Calculations on LaBN2 (P2_1, no. 4) with HSE06 yield a calculated E_gap of 2.86 eV.

Calculations on K2HfTe2Cl (P-3m1, no. 164) with r2SCAN+rVV10 yield a bulk modulus of 34 GPa.